First-principles data

[DFT-r2SCAN] Li6Zr6HCl18 [P1], neutral Zr vacancy, site 1a at 0.64 0.68 0.21, Zr-rich: energy of formation = 2.13 eV
[DFT-HSE06] wurtzite gallium(III) nitride, Li–Sc complex (Li_i–Sc_Ga): total spin moment for q = +1 = 0 μ_B
[DFT-r2SCAN] Ta3B2 [P4/mbm], dilute Ag dopant (remark: it replaces Ta; with a chemical potential of -0.17 eV for the replaced atom): heat of solution with respect to the pure elemental solute = 2.31 eV
[r²SCAN with HSE06 band edges] ZnBeSi2N4 [I-4], P incorporated on the Si sublattice, 2b position, fractional coordinates 0, 0, 0.5: (0/1+) thermodynamic transition level above the valence band edge = 4.71 eV, (0/1+) thermodynamic transition level below the conduction band edge = 0.07 eV
[DFT-r2SCAN] Sc2RuAl3 [P63/mmc], (0001) facet, terminated by a half-occupied layer of Al over Sc: work function = 4.35 eV
[DFT-r2SCAN] barium metavanadate (BaV2O6) [C222]: E_f = -2.84 eV per atom [observed: formation enthalpy = -2282 kJ/mol (298 K)]
[r²SCAN+rVV10] LaAuSb2 [P4/nmm], (101) facet, terminated by Sb over AuSb: surface energy σ = 0.89 J m⁻²
[r²SCAN with HSE06 band edges] SrTaF7 [P21/m], Li incorporated on the Sr sublattice (remark: further charges may be stable): ZPL (e⁻ capture at q = 0) = 5.16 eV, Franck-Condon shift d_FC for capture of an electron by a center of charge 0 = 3.31 eV, mean phonon energy ħω for electron capture at q = 0 = 25 meV, lower bound to the Huang-Rhys S factor for electron capture at a centre in charge state 0 = 133.2, classical barrier for electron capture by multiphonon emission at a center of charge 0 = 0.26 eV, luminescence peak if a centre of charge 0 captures an electron radiatively = 1.85 eV
[DFT-HSE06] LiScO2 [I41/amd], Pr on Li's site (remark: 4f levels left out): (1+/2+) thermodynamic transition level above the valence band edge = 4.58 eV, (1+/2+) thermodynamic transition level below the conduction band edge = 1.17 eV, (0/1+) thermodynamic transition level above the valence band edge = 4.98 eV, (0/1+) thermodynamic transition level below the conduction band edge = 0.77 eV, (1-/0) thermodynamic transition level above the valence band edge = 5.36 eV, (1-/0) thermodynamic transition level below the conduction band edge = 0.40 eV
[DFT-HSE06] monoclinic zirconium dioxide, O–Hf complex (O_i–Hf_Zr): metastable (1+/2+) thermodynamic transition level above the valence band edge = 1.01 eV, metastable (1+/2+) thermodynamic transition level below the conduction band edge = 4.20 eV, metastable (0/1+) thermodynamic transition level above the valence band edge = 0.97 eV, metastable (0/1+) thermodynamic transition level below the conduction band edge = 4.24 eV, metastable (1-/0) thermodynamic transition level above the valence band edge = 2.89 eV, metastable (1-/0) thermodynamic transition level below the conduction band edge = 2.32 eV
[DFT-r2SCAN] InTaF6 [Fm-3m]: E_f = -3.10 eV per atom
[DFT-r2SCAN] Mg7In [I4/mmm], (101) surface, ending in Mg over Mg, Mg, Mg, Mg, Mg and Mg: work function = 3.62 eV
[DFT-HSE06] Mg3PtO2(BO3)2 [C2/m], (11-1) surface, ending in O over 2 O, from the bulk band edges: E_vac − E_CBM = 3.56 eV
[DFT-r2SCAN] Fe3Al2B2 [P2/m], (001) facet, terminated by Al over Fe: tensile surface stress τ averaged over in-plane directions = 1.0 N/m
[DFT-r2SCAN] NiFe5O8 [R-3m], (0001) facet, terminated by a half-occupied layer of Ni over Fe: tensile surface stress τ averaged over in-plane directions = -2.4 N/m
[DFT-HSE06] Rb2LiVCl6 [C2/m], (010) facet, terminated by 2 Cl over Rb2LiVCl2, from the bulk band edges: E_vac − E_CBM = 4.71 eV
[r²SCAN with HSE06 band edges] barium antimonate (BaSb2O6) [P-31m], Si incorporated on the Sb sublattice (remark: further charges may be stable): free-to-bound emission linewidth at 300 K (electron capture in charge state 0) = 0.86 eV
[r²SCAN with HSE06 band edges] Zr2Pt2GaBi [I-42d], Ga vacancy (remark: further charges may be stable): number of unpaired electrons (q = 0) = 3, number of unpaired electrons (q = -1) = 2, number of unpaired electrons (q = -2) = 1, number of unpaired electrons (q = -3) = 0.00
[r²SCAN with HSE06 band edges] tetragonal lanthanum vanadate, interstitial H atom: no-phonon line energy for hole trapping by the defect in charge state 0 = 3.55 eV, Franck–Condon relaxation energy on hole trapping by the 0 charge state = 1.16 eV, mean phonon energy E_ph for capture of a hole by the 0 charge state = 80 meV, lower-bound Huang-Rhys factor for capture of a hole by the defect with charge 0 = 14.6, classical hole capture barrier from the configuration coordinate diagram (initial charge 0) = 1.22 eV, PL peak position for radiative hole capture by the 0 charge state = 2.39 eV
[DFT-r2SCAN] CaZn(CO3)2 [R-3], (0001) surface, ending in half a plane of Zn over CO3: Zn surface-atom displacement along the outward normal, referenced to the slab center = -0.43 Å
[DFT-r2SCAN] benitoite-type BaSi4O9, neutral vacant O site, Wyckoff position 12l (0.11, 0.44, 0.11), in the O-rich limit: energy of formation = 6.08 eV
[r²SCAN with HSE06 band edges] AgZn3InS5 [P1], F incorporated on the S sublattice, 1a site at (0.39, 0.02, 0.99) (remark: further charges may be stable): (1-/1+) thermodynamic transition level above the valence band edge = 1.69 eV, (1-/1+) thermodynamic transition level below the conduction band edge = 0.72 eV
[DFT-HSE06] sodium copper trifluoride (NaCuF3) [P21/c], (001) facet, terminated by Na over F, from the bulk band edges: ionization energy = 6.91 eV
[DFT-r2SCAN] Sc2AsSe [R-3m]: d_NN(Sc–As) = 2.68 Å, d_NN(Sc–Se) = 2.79 Å